Relaxed structures from a DFT study of interstitial O near the interface of amorphous HfO2 on amorphous InGa3Zn2O8

They can include metastable forms and reference structures, such as a clean host or a free molecule. Learned potentials proposed many of the starting structures, and made any amorphous part.

A periodic cell (Ga30Hf40In10O161Zn20, charge -1, net moment 1 μB), relaxed in HSE06:
261
Lattice="11 0 0 0 11 0 0 0 25.96" pbc="T T T"
O 6.326 8.416 -0.001
Ga 0.851 4.905 0.171
O 0.618 1.37 0.392
Ga 1.799 9.36 0.571
O 4.277 0.016 0.657
O 4.496 5.793 0.695
O 0.643 7.959 0.746
O 3.463 8.502 0.917
Zn 4.713 1.918 1.014
O 10.226 5.856 0.95
In 9.702 2.514 1.135
O 7.663 10.03 1.328
Zn 7.258 0.921 1.723
O 1.796 5.541 1.659
O 7.174 5.909 1.67
Zn 7.073 8.011 1.808
In 9.734 9.91 1.866
O 0.953 10.361 1.919
O 6.179 2.639 2.139
Zn 5.729 4.607 2.068
Ga 4.488 9.816 2.116
Ga 1.327 1.319 2.161
O 3.085 2.047 2.18
Ga 0.448 6.775 2.278
O 9.072 7.876 2.294
O 0.487 3.041 2.443
In 3.43 6.837 2.422
O 9.313 0.927 2.486
Ga 8.846 5.6 2.541
O 8.779 3.731 2.599
Zn 2.539 3.876 2.61
O 5.234 8.126 2.862
O 5.703 0.101 2.993
O 1.628 7.883 3.148
O 4.206 4.943 3.245
O 3.262 10.21 3.432
O 10.509 5.788 3.556
Zn 3.961 1.043 3.742
Zn 7.428 2.874 3.711
Ga 1.43 9.699 3.724
Ga 0.115 4.085 3.999
O 10.232 9.733 4.011
O 1.11 0.772 4.07
O 8.037 6.187 4.195
O 1.881 4.368 4.435
In 9.017 8.021 4.454
Ga 6.68 10.676 4.465
In 10.017 0.895 4.554
O 3.521 6.981 4.725
Ga 5.456 7.872 4.744
O 7.074 8.923 4.668
O 7.917 1.042 4.88
Ga 3.473 5.117 4.974
O 6.431 3.732 5.072
O 10.267 2.976 5.174
O 3.6 2.004 5.307
Ga 7.231 5.286 5.549
O 1.589 9.325 5.558
O 5.852 6.451 5.825
O 5.806 0.234 5.967
In 1.809 1.302 6.035
Ga 2.754 8.046 6.021
Zn 4.891 3.062 6.258
O 4.526 8.701 6.313
O 9.751 7.906 6.372
O 10.778 0.324 6.573
Zn 10.988 9.342 6.643
Ga 7.372 1.156 6.746
O 3.667 4.662 6.731
O 0.056 5.194 6.833
O 8.324 5.141 7.028
Ga 10.329 3.482 7.055
Ga 4.651 10.387 7.078
Ga 9.725 6.37 7.349
O 2.943 0.029 7.367
O 8.949 2.179 7.41
O 1.008 2.674 7.388
Zn 1.874 5.23 7.445
O 6.221 2.393 7.481
Zn 5.379 7.108 7.548
O 2.136 7.262 7.543
O 8.203 10.708 7.737
Ga 9.792 0.624 8.172
O 7.085 7.664 8.333
In 7.69 3.676 8.598
O 0.366 9.714 8.627
O 5.646 10.387 8.598
Ga 7.32 9.416 8.804
Ga 2.123 10.319 8.862
Zn 1.784 2.552 9.049
O 9.758 4.025 9.036
Zn 5.486 1.513 9.133
O 3.801 2.847 9.134
O 10.099 6.897 9.106
O 4.444 6.665 9.19
O 6.074 4.782 9.258
Ga 4.22 4.675 9.395
Ga 2.67 7.321 9.362
O 2.305 5.37 9.533
O 3.338 9.127 9.524
O 7.181 2.102 9.847
Ga 10.625 8.549 9.9
O 1.936 0.701 10.015
O 9.927 0.952 10.007
In 6.576 6.67 10.139
O 8.898 9.254 10.106
Ga 9.871 5.423 10.214
O 1.227 7.783 10.581
O 6.447 8.988 10.575
Ga 4.755 9.851 10.582
O 4.833 0.663 10.742
Ga 8.368 1.44 10.948
O 1.47 3.072 10.866
O 8.215 5.622 10.957
Zn 0.446 0.304 11.135
In 3.395 2.026 11.168
O 3.84 4.267 11.366
Ga 1.97 4.871 11.398
O 0.031 5.131 11.642
Ga 7.921 9.44 11.663
O 10.988 9.559 11.912
O 5.649 6.505 11.982
O 8.771 2.778 12.098
O 7.75 0.224 12.244
In 10.775 3.02 12.185
O 4.396 9.259 12.311
Zn 7.754 4.413 12.411
Ga 1.078 8.038 12.471
Ga 4.979 4.973 12.598
O 2.143 6.365 12.752
O 0.359 1.165 12.959
O 3.231 1.169 13.021
Zn 5.782 8.109 13.078
O 7.703 8.456 13.123
O 6.118 3.698 13.257
O 1.655 3.768 13.307
O 10.631 7.294 13.415
Zn 10.395 10.395 13.539
Zn 3.466 10.271 13.556
Hf 0.381 5.478 13.916
O 8.238 5.491 14.021
O 2.105 8.649 14.035
O 10.227 3.864 14.092
Hf 1.944 2.031 14.22
Hf 7.313 0.866 14.251
O 4.256 5.282 14.281
Zn 8.861 7.428 14.301
Hf 3.227 6.994 14.638
O 8.865 10.785 14.738
O 5.022 7.924 14.883
O 5.656 1.849 15.089
O 0.28 10.497 15.222
O 8.476 2.199 15.315
Hf 5.233 3.801 15.277
O 6.188 10.476 15.266
O 1.766 5.743 15.351
O 3.051 10.88 15.378
O 3.216 2.935 15.585
Hf 8.901 4.273 15.617
O 10.202 5.89 15.679
O 6.921 4.962 15.751
O 0.776 1.889 15.88
Hf 9.99 0.892 16.098
O 8.102 7.941 16.052
Hf 1.581 9.419 16.181
Hf 4.701 0.542 16.395
Hf 6.25 8.696 16.388
O 2.802 7.707 16.567
O 0.062 8.08 16.838
O 0.098 4.005 17.068
Hf 0.703 6.13 17.066
Hf 1.915 2.976 17.263
O 5.29 3.96 17.286
O 4.792 9.735 17.482
O 9.958 10.417 17.544
O 8.5 4.332 17.622
O 5.532 7.173 17.601
O 6.078 1.14 17.768
Hf 9.152 8.478 17.751
O 3.552 1.715 17.897
O 9.598 1.854 17.884
Hf 6.808 5.519 17.894
O 2.182 10.094 17.913
O 2.237 4.86 18.041
O 7.387 9.559 18.02
Hf 3.703 8.071 18.427
O 1.105 1.736 18.693
O 8.232 6.822 18.669
Hf 10.089 3.655 18.836
Hf 5.306 2.751 18.929
O 10.791 5.772 18.896
O 1.736 7.551 19.06
Hf 10.212 0.468 19.251
Hf 2.724 0.451 19.393
Hf 6.611 10.986 19.375
O 6.183 4.641 19.58
O 10.129 8.401 19.574
O 3.896 6.409 19.662
O 7.009 2.063 19.898
Hf 1.822 5.643 19.928
O 3.531 9.43 20.028
O 4.699 0.936 20.058
O 8.868 4.514 20.199
O 0.856 10.71 20.199
O 8.507 10.81 20.167
O 0.768 3.928 20.306
Hf 9.46 6.475 20.417
O 9.926 2.098 20.47
O 4.163 3.438 20.474
Hf 0.901 8.728 20.558
O 6.254 9.807 21.036
O 2.381 1.593 21.177
Hf 4.741 5.323 21.227
Hf 7.626 3.344 21.317
O 0.403 6.77 21.297
O 8.112 7.701 21.341
Hf 0.595 2.361 21.543
O 2.678 5.623 21.761
Hf 4.438 9.072 21.875
Hf 8.21 9.634 21.871
O 5.333 7.211 22.004
O 10.336 9.486 21.983
Hf 4.21 2.027 22.064
O 6.618 4.932 22.067
O 2.326 8.45 22.096
O 9.114 5.66 22.411
O 6.219 2.193 22.531
O 4.231 10.981 22.546
O 4.223 3.999 22.935
Hf 7.267 6.7 22.942
O 8.679 2.861 22.973
Hf 1.653 6.799 23.088
O 0.459 3.518 23.151
O 0.452 0.976 23.251
O 7.284 8.722 23.528
O 8.741 10.774 23.538
Hf 10.733 10.188 23.801
Hf 9.633 4.432 23.908
O 0.343 8.224 23.973
O 4.288 8.947 24.02
O 3.158 1.727 24.054
Hf 7.085 2.243 24.429
O 3.123 6.404 24.4
O 0.314 5.823 24.508
O 5.811 6.012 24.465
Hf 3.915 10.875 24.576
O 6.075 0.333 24.683
Hf 1.254 2.227 24.692
O 8.545 6.509 24.675
Hf 4.136 4.533 24.818
O 1.901 10.295 24.964
O 8.033 3.934 25.116
Hf 7.52 10.015 25.174
O 5.401 3.041 25.423
Hf 10.2 7.398 25.417
Hf 4.667 7.495 25.368
O 2.324 3.865 25.484
O 10.666 3.531 25.555
O 9.641 9.438 25.559
Zn 7.216 5.525 25.787
O 8.2 1.306 25.888

A periodic cell (Ga30Hf40In10O161Zn20, charge -2), relaxed in HSE06:
261
Lattice="11 0 0 0 11 0 0 0 25.96" pbc="T T T"
Ga 0.857 4.888 0.161
O 0.622 1.364 0.396
Ga 1.797 9.354 0.572
O 4.282 0.013 0.663
O 4.495 5.781 0.709
O 0.629 7.963 0.751
O 10.226 5.848 0.944
O 3.461 8.496 0.92
Zn 4.712 1.916 1.011
In 9.7 2.516 1.131
O 7.657 10.03 1.314
O 1.795 5.539 1.649
Zn 7.254 0.92 1.713
O 7.17 5.904 1.663
Zn 7.066 8.009 1.803
In 9.726 9.909 1.854
O 0.95 10.359 1.92
O 6.172 2.647 2.139
Zn 5.709 4.615 2.054
Ga 4.484 9.821 2.123
Ga 1.324 1.321 2.161
O 3.083 2.05 2.184
Ga 0.445 6.769 2.269
O 9.056 7.876 2.295
O 0.48 3.044 2.439
In 3.425 6.843 2.425
O 9.303 0.927 2.484
Ga 8.836 5.606 2.541
O 8.777 3.735 2.602
Zn 2.537 3.881 2.611
O 5.231 8.134 2.87
O 5.698 0.109 2.999
O 1.621 7.881 3.147
O 4.196 4.957 3.258
O 3.252 10.216 3.436
O 10.5 5.795 3.55
Zn 7.413 2.889 3.711
Ga 1.416 9.7 3.721
Zn 3.953 1.051 3.753
Ga 0.099 4.089 3.992
O 10.219 9.741 3.998
O 1.096 0.783 4.068
O 8.024 6.197 4.194
O 1.865 4.38 4.426
In 9.003 8.034 4.451
Ga 6.667 10.696 4.481
In 9.999 0.905 4.552
O 3.509 7.004 4.737
O 7.063 8.943 4.68
Ga 5.443 7.896 4.757
O 7.9 1.064 4.889
Ga 3.446 5.139 4.979
O 6.42 3.746 5.078
O 10.253 2.99 5.177
O 3.584 2.026 5.31
Ga 7.217 5.302 5.553
O 1.565 9.338 5.555
O 5.838 6.469 5.828
O 5.783 0.26 5.976
In 1.785 1.327 6.031
Ga 2.743 8.076 6.031
Zn 4.869 3.09 6.275
O 4.512 8.736 6.321
O 9.742 7.929 6.363
O 10.743 0.344 6.567
O 3.638 4.689 6.733
Zn 10.97 9.367 6.655
Ga 7.346 1.196 6.758
O 0.046 5.22 6.839
O 8.318 5.173 7.026
Ga 10.307 3.51 7.064
Ga 4.627 10.423 7.097
O 2.906 0.049 7.364
O 8.924 2.212 7.42
O 0.98 2.684 7.387
Ga 9.716 6.402 7.351
O 6.199 2.427 7.498
Zn 1.855 5.271 7.474
Zn 5.351 7.098 7.555
O 2.118 7.303 7.553
O 8.168 10.744 7.744
Ga 9.764 0.651 8.178
O 7.034 7.726 8.332
In 7.667 3.726 8.623
O 0.324 9.769 8.634
O 5.606 10.476 8.626
Ga 7.272 9.47 8.82
Ga 2.089 10.357 8.873
Zn 1.787 2.576 9.036
O 9.742 4.064 9.034
O 3.776 2.872 9.14
O 10.073 6.955 9.102
Zn 5.436 1.585 9.177
O 6.024 4.855 9.16
O 4.409 6.718 9.208
Ga 4.187 4.699 9.408
Ga 2.643 7.366 9.378
O 2.289 5.402 9.542
O 3.315 9.182 9.539
O 7.139 2.171 9.886
Ga 10.598 8.611 9.934
O 1.911 0.739 10.023
O 9.877 0.997 10.011
In 6.513 6.723 10.134
O 8.849 9.287 10.111
Ga 9.828 5.48 10.199
O 1.205 7.817 10.561
O 6.391 9.045 10.582
Ga 4.711 9.93 10.612
O 4.779 0.743 10.809
O 1.423 3.125 10.829
O 8.139 5.628 10.87
Ga 8.328 1.488 10.978
Zn 0.408 0.363 11.136
In 3.316 2.074 11.244
O 3.856 4.289 11.356
Ga 1.957 4.926 11.434
O 10.954 5.184 11.644
Ga 7.876 9.462 11.671
O 10.977 9.583 11.851
O 5.606 6.561 11.986
O 8.743 2.81 12.146
In 10.731 3.066 12.131
O 7.713 0.244 12.249
O 4.36 9.382 12.349
Zn 7.813 4.531 12.459
Ga 1.093 8.076 12.471
Ga 4.985 5.003 12.598
O 2.157 6.46 12.696
O 0.28 1.207 12.928
O 3.016 1.297 13.133
Zn 5.707 8.178 13.087
O 7.65 8.437 13.102
O 1.686 3.988 13.156
O 6.177 3.789 13.27
O 10.656 7.425 13.468
Zn 10.404 10.355 13.522
Zn 3.368 10.394 13.571
O 8.889 5.372 13.821
Hf 0.202 5.506 13.888
O 2.119 8.686 14.032
Hf 1.71 2.32 14.234
Zn 8.794 7.331 14.222
Hf 7.323 0.845 14.27
O 10.613 3.542 14.335
O 4.25 5.282 14.282
Hf 3.194 6.988 14.6
O 8.883 10.754 14.715
O 5.015 7.908 14.894
O 5.623 1.842 15.06
O 0.305 10.456 15.189
O 8.471 2.154 15.328
Hf 5.269 3.819 15.274
O 1.694 5.785 15.263
O 6.233 10.454 15.3
O 3.171 10.69 15.478
O 3.132 3.024 15.569
Hf 8.959 4.216 15.568
O 6.966 4.908 15.752
O 10.222 5.824 15.791
O 0.86 1.76 15.992
O 8.106 7.878 16.014
Hf 10.025 0.846 16.085
Hf 1.608 9.395 16.173
Hf 4.747 0.502 16.396
Hf 6.274 8.641 16.387
O 2.812 7.656 16.572
O 0.099 8.04 16.843
O 0.193 3.949 17.119
Hf 0.776 6.099 17.059
Hf 1.979 2.934 17.308
O 5.277 3.922 17.293
O 10.003 10.37 17.523
O 8.556 4.279 17.593
O 5.56 7.122 17.591
O 4.887 9.717 17.592
Hf 9.198 8.405 17.705
O 6.141 1.125 17.754
Hf 6.847 5.447 17.837
O 3.595 1.653 17.881
O 9.641 1.806 17.877
O 2.217 10.011 17.945
O 7.455 9.506 17.989
O 2.307 4.848 18.053
Hf 3.73 8.044 18.422
O 8.269 6.768 18.642
O 1.15 1.68 18.749
Hf 10.12 3.615 18.818
Hf 5.341 2.704 18.924
O 10.832 5.736 18.905
O 1.767 7.507 19.066
Hf 10.23 0.414 19.24
Hf 6.617 10.908 19.32
Hf 2.746 0.395 19.392
O 6.239 4.57 19.567
O 10.154 8.366 19.557
O 3.938 6.389 19.669
O 7.029 2.002 19.907
Hf 1.846 5.602 19.925
O 4.716 0.896 20.049
O 3.525 9.382 20.056
O 8.512 10.759 20.14
O 8.907 4.478 20.202
O 0.866 10.671 20.221
O 0.806 3.885 20.309
Hf 9.48 6.446 20.394
O 9.944 2.05 20.461
O 4.182 3.406 20.465
Hf 0.93 8.688 20.54
O 6.256 9.756 21.007
O 2.411 1.535 21.196
Hf 4.765 5.292 21.21
Hf 7.638 3.313 21.284
O 0.419 6.743 21.302
O 8.123 7.67 21.33
Hf 0.62 2.307 21.517
O 2.704 5.602 21.762
Hf 8.211 9.606 21.847
Hf 4.455 9.04 21.878
O 5.342 7.177 22.013
O 10.329 9.451 21.978
Hf 4.233 1.993 22.051
O 6.636 4.908 22.058
O 2.335 8.427 22.111
O 9.131 5.647 22.416
O 6.234 2.17 22.531
O 4.268 10.953 22.555
O 4.237 3.966 22.928
Hf 7.275 6.678 22.93
O 8.69 2.832 22.954
O 0.472 3.474 23.135
Hf 1.663 6.777 23.077
O 0.458 0.944 23.25
O 7.26 8.709 23.505
O 8.735 10.75 23.525
Hf 10.725 10.162 23.783
Hf 9.658 4.391 23.872
O 0.358 8.208 23.976
O 4.286 8.923 24.03
O 3.17 1.703 24.055
Hf 7.098 2.235 24.418
O 3.126 6.378 24.407
O 0.319 5.801 24.499
O 5.809 5.986 24.469
Hf 3.926 10.855 24.578
O 6.086 0.322 24.693
Hf 1.264 2.199 24.683
O 8.531 6.54 24.675
Hf 4.143 4.511 24.8
O 1.912 10.29 24.971
O 8.044 3.937 25.083
Hf 7.518 9.986 25.154
O 5.413 3.031 25.422
Hf 10.205 7.378 25.404
Hf 4.666 7.47 25.37
O 10.674 3.517 25.545
O 2.33 3.844 25.478
O 9.636 9.422 25.549
Zn 7.235 5.518 25.779
O 8.212 1.321 25.891
O 6.326 8.397 25.954

A periodic cell (Ga30Hf40In10O161Zn20, charge +2), relaxed in HSE06:
261
Lattice="11 0 0 0 11 0 0 0 25.96" pbc="T T T"
O 6.292 8.435 0.01
Ga 0.901 4.854 0.18
O 0.683 1.35 0.391
Ga 1.829 9.379 0.566
O 4.309 0.005 0.662
O 4.537 5.758 0.74
O 10.313 5.849 0.923
O 0.514 8.111 0.859
O 3.46 8.479 0.911
Zn 4.806 1.899 1.012
In 9.797 2.464 1.112
O 7.764 9.979 1.283
Zn 7.341 0.862 1.697
O 1.857 5.53 1.662
O 7.209 5.871 1.708
Zn 7.108 7.988 1.77
In 9.825 9.818 1.825
O 1.076 10.392 1.953
Ga 1.44 1.309 2.143
O 6.258 2.639 2.146
Zn 5.734 4.596 2.088
Ga 4.521 9.791 2.095
O 3.186 2.046 2.191
Ga 0.54 6.79 2.264
O 9.041 7.792 2.347
O 0.626 3.049 2.379
O 9.377 0.876 2.466
Ga 8.917 5.643 2.542
In 3.487 6.784 2.458
O 8.944 3.755 2.553
Zn 2.652 3.862 2.708
O 5.238 8.096 2.856
O 5.802 0.066 2.962
O 1.745 7.87 3.149
O 4.25 4.936 3.382
O 10.616 5.816 3.539
O 3.371 10.183 3.486
Zn 7.59 2.893 3.617
Zn 4.08 1.024 3.706
Ga 1.535 9.677 3.726
Ga 0.175 4.088 3.868
O 10.306 9.663 3.977
O 1.18 0.775 4.074
O 8.212 6.077 4.308
In 10.091 0.807 4.493
In 9.055 7.989 4.485
Ga 6.759 10.67 4.455
O 1.905 4.298 4.567
Ga 5.453 7.908 4.706
O 7.101 8.909 4.687
O 8.025 0.994 4.926
O 3.479 6.93 4.886
O 10.265 2.977 5.015
O 6.639 3.589 5.098
Ga 3.463 5.089 5.158
O 3.696 1.989 5.266
Ga 7.216 5.231 5.541
O 1.613 9.345 5.586
O 5.889 6.465 5.711
O 5.863 0.262 5.954
In 1.906 1.295 5.986
Zn 5.075 2.947 6.131
Ga 2.767 8.071 6.105
O 4.575 8.728 6.345
O 9.723 7.943 6.448
O 10.792 0.358 6.564
Ga 7.413 1.157 6.732
Zn 0.002 9.365 6.67
Ga 10.449 3.437 6.773
O 4.077 4.558 6.842
Ga 4.729 10.424 7.092
O 1.055 2.68 7.285
O 10.496 5.178 7.275
O 7.89 5.258 7.289
O 3.019 0.06 7.38
Zn 5.651 7.263 7.409
O 9.07 2.383 7.536
O 6.282 2.36 7.565
Ga 9.073 6.678 7.602
O 2.053 7.477 7.695
O 8.262 10.826 7.771
Ga 9.866 0.713 8.163
Zn 0.923 5.952 8.155
O 7.374 7.72 8.222
In 7.666 3.639 8.625
O 5.726 10.472 8.627
O 0.397 9.822 8.679
Ga 4.228 4.698 8.753
Ga 7.392 9.485 8.826
O 4.546 6.669 8.903
Ga 2.187 10.364 8.867
Zn 1.85 2.634 8.952
Zn 5.408 1.564 9.195
O 3.785 2.935 9.224
O 10.174 6.945 9.183
Ga 2.83 7.435 9.433
O 2.352 5.52 9.537
O 3.428 9.213 9.596
O 6.019 4.635 9.656
O 1.946 0.794 9.963
O 9.896 1.088 10.003
O 7.155 2.05 10.025
Ga 10.674 8.683 9.98
O 8.895 9.411 10.092
In 6.269 6.672 10.226
O 8.858 4.186 10.369
O 6.338 8.861 10.489
Ga 9.52 5.897 10.618
O 1.312 7.832 10.62
O 1.137 3.216 10.652
Ga 4.804 9.955 10.704
O 4.773 0.779 10.849
Ga 8.292 0.987 10.988
Zn 0.473 0.322 11.054
O 8.136 6.932 11.105
Ga 1.785 4.906 11.245
In 3.216 2.036 11.291
Zn 7.041 3.452 11.436
Ga 7.896 8.872 11.614
In 10.297 3.045 11.684
O 10.917 5.341 11.67
O 3.349 4.052 11.847
O 10.964 9.534 11.848
O 5.088 6.606 11.952
O 7.613 10.764 12.159
O 8.34 2.229 12.442
O 4.426 9.447 12.426
Ga 1.058 8.053 12.505
O 10.832 1.191 12.635
Ga 4.644 5.014 12.643
O 2.057 6.316 12.834
O 2.565 1.035 12.974
O 6.059 3.884 13.005
O 8.08 5.225 13.203
Zn 5.619 8.113 13.15
O 0.675 3.593 13.347
O 7.529 8.317 13.301
Zn 10.181 10.482 13.364
O 10.529 7.351 13.455
O 8.915 4.419 13.564
Zn 3.273 10.318 13.605
Hf 0.353 5.503 13.84
Hf 7.178 0.785 14.046
O 2.013 8.63 14.062
Hf 1.177 1.809 14.217
Zn 8.896 7.618 14.435
O 4.307 5.22 14.493
O 8.737 10.643 14.63
Hf 3.176 6.982 14.733
O 5.4 1.852 14.835
O 4.953 7.895 14.964
O 0.394 10.936 15.09
Hf 5.65 3.853 15.167
O 6.115 10.47 15.236
O 10.493 2.334 15.326
O 1.688 5.695 15.329
O 8.012 2.04 15.402
O 10.128 5.503 15.505
O 3.075 10.628 15.52
O 2.373 2.597 15.596
O 7.279 4.84 15.735
Hf 9.112 3.785 16.014
Hf 9.645 0.733 16.079
O 8.049 7.777 16.132
Hf 1.434 9.477 16.234
Hf 4.689 0.553 16.319
Hf 6.232 8.707 16.396
O 2.685 7.744 16.575
O 10.938 7.908 16.689
O 5.292 3.925 17.131
Hf 0.637 6.011 17.051
O 0.084 3.895 17.176
Hf 1.985 3.02 17.43
O 10.261 10.27 17.431
O 5.538 7.168 17.596
O 4.867 9.757 17.578
O 6.1 1.157 17.667
O 8.516 4.213 17.827
Hf 6.86 5.545 17.826
Hf 9.166 8.4 17.788
O 3.593 1.748 17.889
O 9.495 1.766 17.86
O 7.525 9.637 17.879
O 2.189 9.984 17.944
O 2.25 4.963 17.986
Hf 3.665 8.087 18.422
O 1.082 1.573 18.524
O 8.263 6.769 18.695
Hf 5.365 2.754 18.853
O 10.79 5.707 18.931
Hf 10.136 3.563 19.007
O 1.713 7.552 19.08
Hf 10.286 0.372 19.177
Hf 6.634 10.987 19.293
Hf 2.806 0.378 19.372
O 6.212 4.656 19.472
O 10.153 8.375 19.574
O 3.877 6.411 19.652
O 7.046 2.053 19.848
Hf 1.833 5.655 19.943
O 4.767 0.908 19.987
O 3.526 9.424 20.043
O 8.553 10.767 20.089
O 0.917 3.794 20.204
O 0.902 10.707 20.227
O 10.047 1.989 20.433
O 4.261 3.412 20.447
O 8.986 4.459 20.38
Hf 9.486 6.458 20.496
Hf 0.934 8.722 20.605
O 6.279 9.777 20.928
O 2.477 1.539 21.102
Hf 4.762 5.323 21.203
Hf 7.584 3.305 21.331
O 0.431 6.723 21.311
O 8.117 7.678 21.343
Hf 0.687 2.228 21.539
O 2.706 5.584 21.757
Hf 8.213 9.625 21.819
Hf 4.495 9.053 21.877
Hf 4.275 2.009 22.049
O 6.652 4.943 22.017
O 5.338 7.183 22.001
O 10.36 9.417 21.975
O 2.37 8.411 22.09
O 6.267 2.163 22.537
O 4.331 10.967 22.54
O 9.145 5.741 22.55
O 8.741 2.796 22.904
O 4.277 3.976 22.916
Hf 7.262 6.714 22.991
O 0.557 3.456 23.089
Hf 1.702 6.766 23.106
O 0.51 0.928 23.228
O 7.169 8.767 23.437
O 8.763 10.733 23.494
Hf 9.744 4.319 23.82
Hf 10.761 10.146 23.788
O 3.224 1.706 24.012
O 0.444 8.21 24.002
O 4.291 8.92 24.019
Hf 7.145 2.24 24.444
O 3.147 6.358 24.423
O 0.342 5.784 24.489
O 5.825 5.989 24.485
Hf 3.982 10.853 24.573
O 6.144 0.329 24.72
Hf 1.332 2.178 24.686
Hf 4.191 4.5 24.806
O 8.445 6.8 24.787
O 8.082 4.009 24.981
O 1.951 10.319 24.963
Hf 7.555 9.945 25.127
O 5.468 3.026 25.421
Hf 10.241 7.357 25.395
Hf 4.661 7.472 25.389
O 10.722 3.491 25.508
O 2.372 3.828 25.469
O 9.68 9.441 25.503
Zn 7.291 5.54 25.805
O 8.274 1.373 25.9
